Calculated properties

Compound	Symmetry	System	Theory	Remark	Result
Σ3 (55-4)/(-1-18)[1-10] asymmetric tilt grain boundary in fcc Al	-	-	r2SCAN meta-GGA	not checked against measurements	work of separation to the crystal's plain, relaxed faces 1.59 J/m²; work of cleaving the perfect crystal on the boundary's planes 2.10 J/m²
amorphous SiO2 with 4.1 OH per nm²	-	tricarbonyl(1,3-cyclohexadiene)ruthenium adsorbed on a full inhibitor layer of bis(dimethylamino)dimethylsilane (bound by SiMe2(NMe2)2 + H* → SiC4H12N* + C2H7N; 2.1 per nm²), 1.45 nm² cell	transition-state theory on optB88-vdW//r2SCAN+rVV10	not checked against measurements; one patch of a glass that a learned potential made; the slab has a lower form; with estimated vibrations	Arrhenius activation energy of molecular desorption (250 °C) 0.88 eV; log10 of the rate constant of molecular desorption in s⁻¹ (150 °C) 7.6; log10 of the rate constant of molecular desorption in s⁻¹ (250 °C) 9.6; log10 of the rate constant of molecular desorption in s⁻¹ (350 °C) 10.9
SiF_ads + H_ads -> HF_ads + Si_ads on Mo₅Si₃(110) (Si-terminated)	-	-	rev-vdW-DF2	not checked against measurements	reaction energy (each species adsorbed separately) 1.98 eV
the gas-phase dissociation CF3CH2OCF2CHF2⁺ → CHF2CF2OCH2⁺ + CF3	-	parent molecule: 1,1,2,2-tetrafluoroethyl 2,2,2-trifluoroethyl ether	ωB97M-V//ωB97X-D3(BJ)	not checked against measurements	dissociation energy at 0 K 0.83 eV
wurtzite Al₀.₈₃Sc₀.₁₇N containing 16.7 at.% gadolinium relative to total cations	-	fully relaxed Al₃₂Sc₈Gd₈N₄₈ supercell, one special quasi-random structure	r2SCAN+rVV10	-	mean Bader charge of Al 2.48 e; mean Bader charge of Gd 1.85 e; mean Bader charge of Sc 1.89 e; mean Bader charge of N -2.28 e
Mo at the (21-31) twin boundary in hcp Ru	-	substituting on the most compressed Ru site, one solute atom per 0.93 nm²	r2SCAN meta-GGA	this method missed its lab check	segregation energy from a substitutional site in bulk Ru (negative if bound) 0.09 eV
amorphous Si3N4 with 4.3 NH2 and 4.3 NH per nm²	-	Mo(CO)6 adsorbed on a full inhibitor layer of benzenethiol (bound by PhSH + NH2* → C6H5S* + NH3; 3.4 per nm²), 1.16 nm² cell, gas at 10 Pa	transition-state theory on HSE06-D3(BJ)//r2SCAN+rVV10	not checked against measurements; one patch of a glass that a learned potential made; the slab has a lower form; with estimated vibrations	log10 of the equilibrium fractional coverage by the intact molecule, ignoring reactions (250 °C) -8.5
ZrO₂ (tetragonal, P42/nmc) with [Ge] = 12.5% of cation sites and the dopants filling consecutive cation planes normal to the FE-phase a axis one by one	-	variable-cell relaxation to zero stress, Zr₂₈Ge₄O₆₄ supercell	r2SCAN+rVV10	-	volume per cation site 33.32 Å³
B₂H₆ on the Si(100)-(2×1):H surface, one H on every dimer atom	-	molecular adsorption, coverage 0.85 nm⁻²	ωB97M-V//r2SCAN+rVV10	not checked against measurements	adsorption energy (negative if bound) -0.26 eV
amorphous Al₂O₃ with 7.2 OH/nm²	-	reaction C4H10O3P* + H* → BuPO3H2 at a full inhibitor layer of butylphosphonic acid (bound by BuPO3H2 + OH* → PC4H10O3* + H2O; 5.4 per nm²), cell footprint 1.11 nm²	transition-state theory on HSE06-D3(BJ)//r2SCAN+rVV10	r2SCAN+rVV10 missed its lab check on layers' densities and losses; a higher saddle may lie on the way; one patch of a glass that a learned potential made; other bonds change too; the loss may only thin the layer; the slab has a lower form	log10 of the net rate per site in s⁻¹, ignoring competing reactions (150 °C) -2.9; log10 of the net rate per site in s⁻¹, ignoring competing reactions (250 °C) 0.1; log10 of the net rate per site in s⁻¹, ignoring competing reactions (350 °C) 2.2; log10 of the net rate per site in s⁻¹, ignoring competing reactions (450 °C) 3.7
3C-SiC	F-43m	substitutional iron on the carbon site, q = +1, S = 1/2, Fe displaced into an interstitial-vacancy-like configuration, without electron-phonon scattering	HSE06 (partly with r2SCAN force constants) + T-matrix and Boltzmann transport	the same calculation in r2SCAN missed its lab check on dopants that give free carriers; the defect's scattering is probably a little low; leaves out scattering by the defect's spin or reorientation; may not be converged in the phonon mesh; from a small supercell, whose images affect the defect strongly	lattice thermal conductivity at 300 K (1e17 defects/cm³) 536 W/(m K); lattice thermal conductivity at 300 K (1e18 defects/cm³) 502 W/(m K); lattice thermal conductivity at 300 K (1e19 defects/cm³) 368 W/(m K); lattice thermal conductivity at 300 K (1e20 defects/cm³) 178 W/(m K)
saturated AlN(10-10) with one Al–NH₂ bond per topmost Al and one N–H bond per topmost N	-	band of the symmetric N-H stretch of weakly hydrogen-bonded NH2 bonded to Al (6 modes per cell), cell covering 0.9 square nanometres	GGA-PBEsol	-	harmonic wavenumber (intensity-weighted mean) 3303 cm-1
GaAs:Zn (F-43m, N_Zn = 6.9×10²⁰ cm⁻³, 3.12% of Ga sites)	-	non-SOC calculation, ordered array of neutral impurities, host at its undoped r2SCAN lattice constants	TASK on r2SCAN geometries	not checked against measurements	Fermi level below the valence band edge (undoped host with as many holes in jellium) 0.235 eV
ZrO₂	Pca2₁	substitutional gold on the zirconium site, Δμ_i = 0 for all elements, relative to the elemental phases	r2SCAN with HSE06 band edges	not checked against measurements	formation energy with Fermi level in mid gap 11.38 eV; most stable charge with Fermi level in mid gap -1 e
gaseous WO2I	-	name: iododioxotungsten	ωB97M-V//ωB97X-D3(BJ)	not checked against measurements; spin-contaminated; probably a little low, as the bonds to iodine come out too short	anion vertical detachment energy 2.75 eV
reaction TiCl(NH₂)₃(g) + e⁻ → Ti(NH₂)₃⁺(g) + Cl⁻(g) + e⁻	-	-	PBE0-D3(BJ)//ωB97X-D3(BJ)	not checked against measurements	thermochemical threshold energy at 0 K 7.31 eV
N₂H₄* → NH₂NH* + H* on Mo(111)	-	-	r2SCAN+rVV10//rev-vdW-DF2	the same calculation in rev-vdW-DF2 missed its lab check	activation barrier from the adsorbed reactant 0.47 eV; energy of the transition state relative to the gas-phase reactant -1.14 eV
low-density a-InGaZnO₄ model with ρ = 5.24 g·cm⁻³	-	O atom (bonded to 2 In and 2 Zn; 3.93 Å from the defect) at interstitial H (charge -1; as a hydroxyl; nearest metals In at 2.6 Å, Zn at 2.6 Å, Ga at 3.0 Å, Ga at 3.0 Å and Ga at 3.1 Å)	r2SCAN meta-GGA	not checked against measurements; a learned potential made the glass; metals trap two of the electrons, and in HSE06 such forms are almost never as stable as charge +1; without the cell's charged background, about 0.2 eV higher per unit of positive charge; with the core hole its sign may differ	initial-state O 1s binding-energy shift (relative to its element's mean in the defect-free film) -0.02 eV; initial-state O 1s binding-energy shift (relative to the same atom without the defect) 0.27 eV
OH-substituted 1T-HfS₂ single layer, OH on the S sublattice, free-standing	-	-	rev-vdW-DF2	a shallow level, mostly set by the cell's size; depends on the cell's size; such values missed their lab check	transition level above valence band (+1/0) 1.01 eV; transition level below conduction band (+1/0) 0.21 eV; transition level relative to the vacuum level (+1/0) -5.51 eV
gas-phase reaction SiH3(NEt2) → SiH2 + HNEt2	-	-	ωB97M(2)//PBE0-D3(BJ)	not checked against measurements	reaction enthalpy at 298 K 267.4 kJ/mol
zero-bias MIM junction of FE Hf₀.₅Zr₀.₅O₂(001) (Pca2_1) with W(110) on both sides	-	8 cation planes thick, ordered alloy, bcc W strained to fit the film, abrupt single-domain model, polarization counted from cubic fluorite, with 1 O added for each outermost cation at its top interface, polarized away from the top interface	TASK on r2SCAN+rVV10 geometries	not checked against measurements	shift of the top interface's electron barrier from the stoichiometric interface's 0.60 eV
GaN	P6₃mc	P substituting for N at a c-type threading screw dislocation (TSD), [0001] Burgers vector, [0001] line, energetically preferred core among those found, defect–defect distance along the line 10.4 Å	r2SCAN meta-GGA	-	distance from P to its nearest atom (in the bulk, charge 0) 2.2 Å; Löwdin charge of P (in the bulk, charge 0) -0.21 e; relaxation volume (in the bulk, charge 0) 14.3 Å³
gaseous C2F3Cl	-	name: chlorotrifluoroethylene	PBE0-D3(BJ)//ωB97X-D3(BJ)	-	vertical ionization energy 9.91 eV; adiabatic ionization energy 9.42 eV
chlorinated (110) face of rutile-phase TiO₂ carrying 2.6 terminally bound and 2.6 bridge-bonded chlorine atoms per nm²	-	etch step *TiCl2 + *O + HF(g) + HF(g) → *TiCl2-F + *O-H + HF(g) (HF splitting its H-F bond over TiCl2 and O, with a second HF as the proton's relay), Ti–O = 1.83/1.84/1.96/2.01 Å and Ti–Cl = 2.47/2.50 Å for one Ti of the site before the step, 1.15 nm² supercell	r2SCAN+rVV10	includes the strain of a crowded layer; sensitive to the slab's thickness	zero-point correction to the co-adsorption energy of both molecules before reaction 0.11 eV